First-principles data

According to r²SCAN, a neutral Al vacancy in Al2WO6 (space group P-31m) (27-atom cell) has a mean outward relaxation of the nearest neighbours around the defect of 0.156 Å and a maximum displacement of a host atom from its unrelaxed position of 0.157 Å.
According to HSE, a neutral Ni-on-Ge antisite in NiIn2GeO6 (space group R3) (40-atom cell) has a mean outward relaxation of the nearest neighbours around the defect of -0.016 Å and a maximum displacement of a host atom from its unrelaxed position of 0.025 Å.
According to r²SCAN, a neutral Ca vacancy (16-fold site) in Ca3Ag2Al7 (space group R-3m) (48-atom cell) has a mean outward relaxation of the nearest neighbours around the defect of -0.026 Å and a maximum displacement of a host atom from its unrelaxed position of 0.118 Å.
According to r²SCAN, a neutral Ti antisite on the Zn site (Ti(Zn)) in HfTiZn2 (space group #123) (32-atom supercell) has a mean outward relaxation of the nearest neighbours around the defect of -0.007 Å and a maximum displacement of a host atom from its unrelaxed position of 0.077 Å.
At the r²SCAN level, a neutral Te monovacancy (V(Te)) (site 7 of 7) in MgZn7SeTe7 (space group #8) (32-atom supercell) shows a mean outward relaxation of the nearest neighbours around the defect of -0.056 Å and a maximum displacement of a host atom from its unrelaxed position of 1.235 Å.
According to r²SCAN, a neutral Cl monovacancy (V(Cl)) in Cs2PbPdCl6 (space group #225) (40-atom supercell) has a mean outward relaxation of the nearest neighbours around the defect of -0.161 Å and a maximum displacement of a host atom from its unrelaxed position of 0.353 Å.
At the r²SCAN level, a neutral Pt monovacancy (V(Pt)) (site 3 of 5) in TaFePt14 (space group #123) (32-atom supercell) shows a mean outward relaxation of the nearest neighbours around the defect of -0.037 Å and a maximum displacement of a host atom from its unrelaxed position of 0.070 Å.
According to r²SCAN, a neutral In antisite on the As site (In(As)) (site 2 of 5) in InAl3As4 (space group #115) (32-atom supercell) has a mean outward relaxation of the nearest neighbours around the defect of 0.150 Å and a maximum displacement of a host atom from its unrelaxed position of 0.221 Å.
At the r²SCAN level, a neutral Bi vacancy in YbBi2O4I (space group P4/mmm) (32-atom cell) shows a mean outward relaxation of the nearest neighbours around the defect of 0.315 Å and a maximum displacement of a host atom from its unrelaxed position of 0.321 Å.
At the r²SCAN level, a neutral Si vacancy (site 6 of 6) in SnSi6 (space group C2/m) (42-atom cell) shows a mean outward relaxation of the nearest neighbours around the defect of -0.343 Å and a maximum displacement of a host atom from its unrelaxed position of 0.469 Å.
At the r²SCAN level, a neutral Na monovacancy (V(Na)) (site 2 of 2) in Na2ScAgCl6 (space group #146) (30-atom supercell) shows a mean outward relaxation of the nearest neighbours around the defect of 0.030 Å and a maximum displacement of a host atom from its unrelaxed position of 0.156 Å.
According to GGA-PBEsol, a neutral Sr monovacancy (V(Sr)) (next to 4 Ge and 3 Ir) in Sr2IrGe (space group #38) (32-atom supercell) has a mean outward relaxation of the nearest neighbours around the defect of 0.097 Å and a maximum displacement of a host atom from its unrelaxed position of 0.346 Å.
At the r²SCAN level, a neutral As monovacancy (V(As)) (site 2 of 3) in Ca2ScPd3As4 (space group #115) (40-atom supercell) shows a mean outward relaxation of the nearest neighbours around the defect of 0.002 Å and a maximum displacement of a host atom from its unrelaxed position of 0.164 Å.
According to r²SCAN, a neutral Al monovacancy (V(Al)) (next to 6 Al and 6 Ti) in HfGa2-type TiAl2 (24-atom supercell) has a mean outward relaxation of the nearest neighbours around the defect of -0.020 Å and a maximum displacement of a host atom from its unrelaxed position of 0.047 Å.
At the r²SCAN level, a neutral Sb monovacancy (V(Sb)) (site 4 of 4) in InAlAsSb (space group #8) (32-atom supercell) shows a mean outward relaxation of the nearest neighbours around the defect of -0.237 Å and a maximum displacement of a host atom from its unrelaxed position of 0.672 Å.
At the r²SCAN level, a neutral B antisite on the Al site (B(Al)) (site 2 of 3) in Al3BN2P2 (space group #156) (32-atom supercell) shows a mean outward relaxation of the nearest neighbours around the defect of -0.240 Å and a maximum displacement of a host atom from its unrelaxed position of 0.240 Å.
At the r²SCAN level, a neutral Y antisite on the Al site (Y(Al)) in YPd2Al (space group #194) (32-atom supercell) shows a mean outward relaxation of the nearest neighbours around the defect of 0.120 Å and a maximum displacement of a host atom from its unrelaxed position of 0.121 Å.
At the r²SCAN level, a neutral Ni antisite on the Zn site (Ni(Zn)) in LaNi4Zn2 (space group #139) (28-atom supercell) shows a mean outward relaxation of the nearest neighbours around the defect of -0.061 Å and a maximum displacement of a host atom from its unrelaxed position of 0.085 Å.
At the r²SCAN level, a neutral Cr monovacancy (v(Cr)) in V4CrFe3 (space group #123) (32-atom supercell) (remark: doubtful) shows a mean outward relaxation of the nearest neighbours around the defect of -0.016 Å and a maximum displacement of a host atom from its unrelaxed position of 0.044 Å.
At the r²SCAN level, a neutral S monovacancy (V(S)) (site 1 of 2) in Zn6S2Se3Te (space group #8) (36-atom supercell) shows a mean outward relaxation of the nearest neighbours around the defect of -0.191 Å and a maximum displacement of a host atom from its unrelaxed position of 0.670 Å.
According to r²SCAN, a neutral Mg monovacancy (V(Mg)) in MgLaScIn (space group #216) (32-atom supercell) has a mean outward relaxation of the nearest neighbours around the defect of -0.071 Å and a maximum displacement of a host atom from its unrelaxed position of 0.101 Å.
According to r²SCAN, a neutral Sn vacancy (site 2 of 2) in Mg4GaSn3 (space group P4/mmm) (32-atom cell) has a mean outward relaxation of the nearest neighbours around the defect of -0.083 Å and a maximum displacement of a host atom from its unrelaxed position of 0.160 Å.
According to r²SCAN, a neutral Ni monovacancy (V(Ni)) (site 2 of 3) in CoPt6Ni5 (space group #123) (48-atom supercell) has a mean outward relaxation of the nearest neighbours around the defect of -0.027 Å and a maximum displacement of a host atom from its unrelaxed position of 0.037 Å.
At the GGA-PBEsol level, a neutral Se-on-Mn antisite (7-fold site) in MnSe (space group R-3m) (24-atom cell) (remark: not the ground state) shows a mean outward relaxation of the nearest neighbours around the defect of 0.145 Å and a maximum displacement of a host atom from its unrelaxed position of 0.467 Å.